First-principles data

Formula  Symmetry  Case  Functional  Remark  Result
As2Br2MoW  P3m1  biaxial ε∥ = +1%, (0001) plane  vdW-DF  -  calculated bandgap 0.52 eV
Mn3Co2PtNi2  Fmm2  -1.2% biaxial strain in the (001) plane  HSEsol  doubtful: the run may have ended in a false, metastable or unconverged electronic or spin state  N(E) within ~0.4 eV of EF 0.312 states/eV per atom; maximum atom-resolved spin moment 3.947 Bohr magnetons